First-principles data

An O atom (bonded to 3 In and 1 Ga; to 2 In, 1 Ga and 1 Zn without the defect; 3.39 Å from the defect) at an O vacancy holding one H (charge -1; as H on metal; the missing O was bonded to 1 In, 1 Ga and 1 Zn; nearest metals Zn at 1.5 Å, Ga at 1.8 Å, In at 2.0 Å, Ga at 2.7 Å and Zn at 3.5 Å) in amorphous In-Ga-Zn oxide (In:Ga:Zn = 2:1:1) was studied in LAK on r2SCAN geometries (remark: such values missed their lab check; a learned potential made the glass; the structure isn't a minimum in HSE06; it may ionize in a larger cell; metals trap two of the electrons, and in HSE06 such forms are almost never as stable as charge +1), where its ¹⁷O quadrupole coupling C_Q (eQV_zz/h) equals 4.45 MHz.
Within DFT (r2SCAN), tungsten replacing zinc in Zn2SnO4 (dizinc stannate) in P4122, tetragonal (Wyckoff 4a site, 6-fold coordinated by O, mean neighbour distance 2.13 Å) is found to have a Bader charge of the W atom in charge state +4 of 3.11 e, a Bader charge of the W atom in charge state +3 of 2.79 e and a Bader charge of the W atom in charge state +2 of 2.43 e.
Within DFT (r2SCAN), HfO2, tetragonal, S.G. P42/nmc, cation sites 6.25% Ca and 6.25% W (stress-free, Hf28Ca2W2O64 SQS supercell, one configuration) (remark: not checked against measurements; the tetragonal cell is distorted, and is tetragonal only on average) is found to have a pseudocubic short-axis length of 5.076 Å, a pseudocubic lattice parameter b_pc, with a_pc ≤ b_pc ≤ c_pc of 5.087 Å and a long-axis lattice parameter of the pseudocubic cell of 5.289 Å.
Within G0W0@ωB97X-D3(BJ)//ωB97X-D3(BJ), gaseous SeCl(SH) (name: chloro(sulfanyl)selenium) (remark: not checked against measurements) is found to have a negative of the energy of occupied level 8 relative to vacuum, counted from the highest, degenerate levels grouped of 20.7 eV, a negative of the energy of occupied level 9 relative to vacuum, counted from the highest, degenerate levels grouped of 24.1 eV and a negative of the energy of occupied level 10 relative to vacuum, counted from the highest, degenerate levels grouped of 26.2 eV.
Within PBEsol on r2SCAN geometries, Mn on Ta's site in Ta4N5 in I4/m (remark: not checked against measurements) is found to have a dissolution energy of Mn with elemental bulk Mn and Ta as reference states of 2.57 eV.
In2O3 (Ia-3) with As on 3.12% of the In sites (9.5×10²⁰ cm⁻³) (periodic array of neutral dopants, site beside 6 O, at the undoped r2SCAN lattice, site symmetry 1, no spin-orbit coupling) was studied in DFT (r2SCAN) (remark: not checked against measurements; another form is close in energy, and other methods may prefer it; one dopant per cell can't show mixed charge states), where its number of free charge carriers in the host bands per impurity atom equals 0.00.
Within RPBE//r2SCAN+rVV10, the etch step CH3F(g) → CH3 (near the surface, with no covalent bond to it) + F (on 2 Mo) (CH3F breaking its C-F bond) on single-layer MoS2 with 1 of every 16 top-layer S atoms removed (in-plane cell area of 1.40 nm²) (remark: not checked against measurements) is found to have an adsorption energy E_ads before reaction (negative = exothermic) of 0.13 eV and a ΔE (separated reactants → product) of 1.16 eV.
Within rev-vdW-DF2, the band of the antisymmetric C-H stretch of CH3 bonded to Al (2 modes per cell) at the reacting site after the step AlMe3 → AlMe2* + Me* on adsorbate-free Mo(110) (simulation cell of 1.1 nm²) (remark: not checked against measurements; the product may have lower forms) is found to have a surface-normal component of the infrared intensity per cell of 0.7 km/mol.
Within LAK ΔSCF on r2SCAN geometries, an O atom (neighbours Ga at 1.89 Å (which has 5 O), Zn at 2.12 Å (5 O), In at 2.24 Å (6 O), In at 2.33 Å (6 O)) in a-InGaZnO (In:Ga:Zn = 2:3:1) (defect-free quenched configuration #3) (remark: not checked against measurements; a learned potential made the glass) is found to have an O 1s binding energy relative to the average for oxygen in the defect-free film of -0.76 eV.
the intermediate in the aqueous oxidation of the Si-H bond of Si(SiH3)(OH)2-H (a cluster model of silicon) by H2O2 with HCl (3 further explicit waters, etchant at 1 mol/L, its parts already together, multistep oxidation; at this point: adduct) was studied in B3LYP-D4/C-PCM, where its Si–H distance to the leaving group equals 1.474 Å.
Within optB88-vdW//rev-vdW-DF2, atomic H adsorbed on Si-terminated IrSi(011) (axes b < a < c) precovered with 5.1 Cl per nm² (1.57 nm² cell) (remark: the same calculation in rev-vdW-DF2 missed its lab check on clean surfaces) is found to have a formation energy relative to H2(g) of -0.45 eV and a weakening of adsorption relative to the clean surface (positive if weaker) of -0.16 eV.
Within DFT (PBEsol), antipolar orthorhombic (Pbca) ZrO2 with La on 6.25% of the cation sites and Nb on 6.25% of the cation sites (clamped to the polar phase's (001) plane at 0% biaxial strain, in its own lowest orientation, one quasi-random Zr28La2Nb2O64 cell) (remark: not checked against measurements) is found to have a total energy relative to the ferroelectric orthorhombic (Pca2_1) film of -8.4 meV per formula unit.